First-principles data

At the harmonic transition-state theory on rev-vdW-DF2 level, the loss of one H atom from adsorbed CH3CHOH to the Ru(0001) surface, leaving CH2CHOH* and H* (remark: this method missed its lab check on barriers) shows a log10 of the rate constant of the forward reaction in s⁻¹ at 200 °C of 9.6, a log10 of the rate constant of the forward reaction in s⁻¹ at 300 °C of 10.2, a log10 of the rate constant of the forward reaction in s⁻¹ at 400 °C of 10.7 and a log10 of the reverse rate constant in s⁻¹ at 300 °C, per site at unit coverages of 5.7.
According to rev-vdW-DF2, CHC* -> C2* + H* on RhSi(011) with the MnP structure, Si-terminated, in the b < a < c setting (remark: this method missed its lab check) has an activation energy (Ea) relative to the adsorbed reactant state of 1.83 eV.
According to r2SCAN+rVV10, atomic O adsorbed on bare α-Al2O3(0001) (coverage 0.73 per nm²) has an adsorbate net charge from Bader analysis of -0.70 e, an adsorbate-induced shift of the vacuum level of 0.13 eV and an unsigned net spin moment of the adsorbate by Hirshfeld population analysis of 0.00 μ_B.
According to r2SCAN with HSE06 band edges, a Ru interstitial defect (Ru_{i}) in Ge (remark: a lower state may be missing; a further charge may be stable; this method missed its lab check) has a most positive stable charge of 0.00 e and a lowest value of q among the stable charge states of -1 e.
At the r2SCAN meta-GGA level, a Zn atom (bonded to 4 O; 2.99 Å from the defect) at interstitial H (charge -1; as H on metal; nearest metals Zn at 1.5 Å, Ga at 2.5 Å, Ga at 2.7 Å, In at 2.9 Å and Ga at 3.0 Å) in InGaZnO4 quenched into the amorphous state at 3 K ps⁻¹ (remark: such values missed their lab check; a learned potential made the glass; usually not the lowest form at this charge; includes a lasting rearrangement of the glass) shows a ⁶⁷Zn NMR quadrupolar coupling parameter C_Q of 18.5 MHz and a quadrupolar asymmetry of 0.72.
At the optB88-vdW//rev-vdW-DF2 level, Al(CH3CH(CH2)CH3)Br adsorbed on Al/Sc-terminated Al3Sc(111) (remark: the same calculation in rev-vdW-DF2 missed its lab check) shows a reaction energy to form it from solid aluminum and gaseous HBr, CH4 and H2 of -0.26 eV.
At the ωB97M(2)//PBE0-D3(BJ) level, the gas-phase reaction Co(MeCp)(cod) + NH3 → Co(NH2)(cod) + MeCpH (cod: 1,5-cyclooctadiene) (remark: not checked against measurements; the saddle lies below the separated products; far from the other functionals; the products need a change of spin; the barrier from the reactants' complex may be much higher) shows a ΔH‡ (298 K), one step, relative to separated reactants of 269.3 kJ mol⁻¹.
According to RPBE//r2SCAN+rVV10, the reaction O-H* + HfI4 → O-HfI3* + HI on O-terminated TiN(111) with 1 ML O on the sites of the next N layer and H on 1/3 of the O atoms (surface cell area 0.93 nm²) (remark: not checked against measurements) has a ΔEr for forming the adsorbed products from the non-interacting reactants of 0.64 eV, an overall energy change of reaction from isolated reactants to isolated products of 0.56 eV and an energy required to desorb the gaseous product of -0.08 eV.
At the transition-state theory with Eckart tunneling on ωB97M-V//ωB97X-D3(BJ) level, the gas-phase reaction of MoCl4 with CH3OH giving the oxidative-addition product MoH(CH3O)Cl4 (remark: this method missed its lab check on rates; needs a change of spin, so may be far slower; may be far slower at low pressure; a path in another spin may be far faster) shows a log10 of the ratio of the singlet-path reaction rate to the collision rate at 100 °C in the high-pressure limit of -35.3, a log10 of the ratio of the singlet-path reaction rate to the collision rate at 200 °C in the high-pressure limit of -29.0, a log10 of the ratio of the singlet-path reaction rate to the collision rate at 300 °C in the high-pressure limit of -24.8 and a log10 of the ratio of the singlet-path reaction rate to the collision rate at 400 °C in the high-pressure limit of -21.8.
According to HSE06 hybrid DFT, the oxygen monovacancy in the near-interface region of nitrogen-incorporated SiO2 on the 4H-SiC polar faces (SiO2/Si-face 4H-SiC(0001) after nitridation, within the amorphous SiO2 layer 4.6 Å from interface 1, bonded neighbors of the site: 2 Si) (remark: one site in one model; one charge is only metastable; this method missed its lab check) has a (+1/0) charge transition level above the VBM of 4H-SiC of -0.50 eV, an EC − ε(+1/0) of 4H-SiC of 3.63 eV, a (+1/0) charge transition level above the VBM of amorphous SiO2 of 2.02 eV, a trap depth below the conduction band of amorphous SiO2, +1/0 transition of 5.45 eV, a (0/-1) charge transition level above the VBM of 4H-SiC of 4.11 eV and an EC − ε(0/-1) of 4H-SiC of -0.97 eV.
At the transition-state theory on HSE06-D3(BJ)//r2SCAN+rVV10 level, the reaction O-H* + Hf(NMe2)4 → O-Hf(NMe2)3* + HNMe2 (Hf(NMe2)4 = tetrakis(dimethylamido)hafnium) on amorphous MoO3 slab with a surface OH density of 4.1 per nm², modeling the native oxide on molybdenum (1.46 nm² slab cell, gas phase at 10 Pa) (remark: r2SCAN+rVV10 missed its lab check on sticking probabilities; an upper limit; its electronic state is in doubt; no saddle was found; one patch of a glass that a learned potential made; the path was followed in a higher electronic state) shows a log10 of the reaction probability at 250 °C of 0.0.
At the PBE0-D3(BJ) level, the gas-phase reaction ReO3Et → ReO3 + Et shows a d_reactant(Re-C), leaving ligand of 2.073 Å, a total Wiberg-Mayer bond index to the leaving ligand of 0.83, an inverse compliance constant of the breaking bond of 255 N/m, a net Bader charge on the leaving group in the reactant of -0.16 e and an electronic dissociation energy to unrelaxed fragments of 365 kJ mol⁻¹.